Computed values

Q: What does RPBE//rev-vdW-DF2 give for SiF-precovered Ru(0001) (7.9 SiF per nm²) with adsorbed RuF (cell cross-section 1.02 nm^2) (remark: the same calculation in rev-vdW-DF2 missed its lab check on clean surfaces; the layer rearranges into a lower form than its reference; the search may have missed a lower arrangement of the layer)?
A: The formation energy referenced to solid Ru and gas-phase HF and H₂ is 0.89 eV and the shift in adsorption energy vs. the clean surface (positive if weaker) is 0.63 eV.

Task: estimate the DD-PBE0 result for a peroxide defect (q = +2) formed by hole self-trapping in amorphous In-Ga oxide with In:Ga = 1:1 (VBM-site average, E_F = E_CBM, vs. defect-free film) (remark: a learned potential made the glass; not checked against measurements, and a related check on crystals missed).
Answer: formation energy at charge +2 4.02 eV

Task: estimate the rev-vdW-DF2 result for atomic C adsorbed on Rh(111) precovered with 6.0 I per nm² (1.01 nm² cell) (remark: this method missed its lab check on clean surfaces).
Answer: E_f (vs. CH₄(g), H₂(g)) 2.12 eV and shift in adsorption energy vs. the clean surface (positive if weaker) 0.72 eV

Task: estimate the rev-vdW-DF2 result for SiH₃SiH₂ on acac-precovered Ir(111) (3.1 acac/nm²) (1.61 nm² cell, acac: acetylacetonate) (remark: this method missed its lab check on clean surfaces; the layer rearranges into a higher form than its reference, and a lower one may exist; the layer has a lower arrangement that the search missed; the search may have missed a lower arrangement of the layer).
Answer: E_f (vs. SiH₄(g), H₂(g)) -1.31 eV

Task: estimate the rev-vdW-DF2 result for SiCl₃ adsorbed on the Mo(110) surface (remark: this method missed its lab check; some starts fell apart, so it may be short-lived).
Answer: E_form (ref. HCl(g), SiH₄(g), H₂(g)) -4.47 eV

Task: estimate the rev-vdW-DF2 result for Ti(C2H4)CpCl2 adsorbed on Al-terminated γ-TiAl(110) (remark: this method missed its lab check).
Answer: reaction energy to form it from solid titanium and gaseous CH₄, HCl and H₂ 3.28 eV

Q: What does hybrid DFT (HSE06) give for a C vacancy near the interface of SiO2 on 4H-SiC(11-20) (3.8 Å into the 4H-SiC from interface 2, at a site bonded to 4 Si, Fermi level at the VBM of 4H-SiC, against graphite) (remark: one site in one model; includes a wider rearrangement of the stack; not checked against measurements)?
A: The formation energy of the defect with charge q = 0 is 4.07 eV and the formation energy of the defect with charge q = -1 is 7.07 eV.

Task: estimate the rev-vdW-DF2 result for CH₃CH adsorbed on Ni-terminated δ-Ni₂Si(100) (axes b < a < c) (remark: this method missed its lab check).
Answer: E_f (vs. CH₄(g), H₂(g)) 1.52 eV

Task: estimate the DFT (r2SCAN) result for V_O near the a-SiO₂/a-InGaZnO₄ interface (distance to interface 2 = 6.3 Å, in a-InGaZnO₄, neighbors 2 × In, 2 × Zn, E_F − E_VBM(a-InGaZnO₄) = 0, μ from the O₂ molecule) (remark: one site in one model; not converged with the cell's size; an unsure charge correction; a lower structure may be missing; not checked against measurements).
Answer: formation energy of the defect with charge q = +2 -0.39 eV

Task: estimate the r²SCAN+rVV10//rev-vdW-DF2 result for SiHN(C(CH₃)(NCH(CH₃)₂))(CH(CH₃)₂) on the Co/Si-terminated CoSi₂(110) surface (remark: the same calculation in rev-vdW-DF2 missed its lab check).
Answer: formation energy relative to CH₄(g), NH₃(g), SiH₄(g) and H₂(g) 5.41 eV

Task: estimate the RPBE//rev-vdW-DF2 result for adsorbed SiBrCl₂ on Si-terminated NbSi₂(101̄2) (remark: the same calculation in rev-vdW-DF2 missed its lab check).
Answer: formation energy relative to HCl(g), SiH₄(g), HBr(g) and H₂(g) -2.18 eV

Task: estimate the rev-vdW-DF2 result for Al(N(CH3)2)(Me-amd) adsorbed on Al-terminated θ-CuAl2(001) (Me-amd: N,N'-dimethylacetamidinate) (remark: this method missed its lab check).
Answer: reaction energy to form it from solid aluminum and gaseous CH₄, NH₃ and H₂ 3.45 eV

Q: What does DFT (r2SCAN) give for nitrogen substituting for oxygen in amorphous gallium zinc oxide with Ga:Zn = 1:5 (O site initially coordinated by four Zn (1.85, 1.94, 2.02, 2.44 Å), Fermi level at the CBM, chemical potentials from ½N₂ and ½O₂) (remark: a learned potential made the glass; not checked against measurements, and a related check on crystals missed; one site in one model; includes a lasting rearrangement of the glass)?
A: The formation energy at charge -1 is 3.45 eV.

Q: What does r²SCAN+rVV10//rev-vdW-DF2 give for cyclo[CH2CH2CH2CH2CH] adsorbed on Si-terminated hexagonal MoSi2(10-11) (remark: the same calculation in rev-vdW-DF2 missed its lab check)?
A: The E_f (vs. CH₄(g), H₂(g)) is 3.53 eV.

Q: What does DD-PBE0 give for F on O's site in amorphous InGaZnO4 (cooled at 3 K/ps) (at an O site originally bonded to Ga at 1.87 Å, Zn at 2.06 Å, In at 2.12 Å, Fermi level at the conduction band minimum, against ½F2 and ½O2) (remark: a learned potential made the glass; not checked against measurements; one site in one model)?
A: The formation energy at charge -1 is 0.04 eV.

Q: What does rev-vdW-DF2 give for adsorbed CH₂CH on Al-terminated Al₃Ta(110) (remark: this method missed its lab check)?
A: The E_f (vs. CH₄(g), H₂(g)) is 2.21 eV.

Task: estimate the rev-vdW-DF2 result for CN adsorbed on Si-terminated Mo3Si(110) (remark: this method missed its lab check).
Answer: E_form (ref. CH₄(g), NH₃(g), H₂(g)) 2.50 eV

Task: estimate the optB88-vdW//rev-vdW-DF2 result for RhCp(CO) adsorbed on Si-terminated MnP-type RhSi(011) (axes b < a < c) (remark: the same calculation in rev-vdW-DF2 missed its lab check).
Answer: reaction energy to form it from solid rhodium and gaseous CH₄, H₂O and H₂ 5.97 eV

Task: estimate the RPBE//rev-vdW-DF2 result for adsorbed SiH₂SiH₂ on Si-terminated NiSi₂(111) (remark: the same calculation in rev-vdW-DF2 missed its lab check).
Answer: E_f (vs. SiH₄(g), H₂(g)) -0.40 eV

Task: estimate the r²SCAN+rVV10//rev-vdW-DF2 result for BC adsorbed on the Si-terminated C54 TiSi₂(111) surface (remark: the same calculation in rev-vdW-DF2 missed its lab check).
Answer: E_form (ref. BH₃(g), CH₄(g), H₂(g)) 0.69 eV

Q: What does HISS give for V_O near the a-Al₂O₃/a-InGa₃Zn₂O₈ interface (layer: amorphous Al₂O₃, distance from interface 1: 3.2 Å, bonded atoms: 4 Al, Fermi level: VBM of a-InGa₃Zn₂O₈, reference: O₂ molecules) (remark: one site in one model; not checked against measurements)?
A: The formation energy of the defect with charge q = +1 is 2.59 eV and the formation energy of the defect with charge q = 0 is 7.13 eV.

Q: What does HSE06 (relaxed in HSE06) give for a peroxide defect (q = +2) formed by hole self-trapping in amorphous In-Zn oxide with In:Zn = 1:2 (on atoms within a few Å of an O site at the top of the valence band, originally bonded to Zn at 1.89 Å, Zn at 2.00 Å, In at 2.17 Å, In at 2.51 Å, Fermi level at the conduction band minimum, against the perfect film) (remark: a learned potential made the glass; not checked against measurements, and a related check on crystals missed; one site in one model; includes a lasting rearrangement of the glass)?
A: The formation energy at charge +2 is 2.84 eV.

Task: estimate the DD-PBE0 result for interstitial F in amorphous In-Ga-Zn oxide (In:Ga:Zn = 3:1:1) (at a site where it rests at charge -1 as a fluoride ion, with F bonded to Ga at 2.13 Å, In at 2.13 Å, Fermi level at the conduction band minimum, against ½F2) (remark: a learned potential made the glass; not checked against measurements; one site in one model).
Answer: formation energy at charge -1 -2.78 eV

Q: What does r²SCAN+rVV10//rev-vdW-DF2 give for Co(CH3CH(CH2)CH3)Cl adsorbed on Al/Co-terminated CoAl(110) (remark: the same calculation in rev-vdW-DF2 missed its lab check; the energy of spin polarization is rev-vdW-DF2's; the program warned about an electronic state; the slab's lower magnetic state isn't used)?
A: The reaction energy to form it from solid cobalt and gaseous CH₄, HCl and H₂ is 2.10 eV.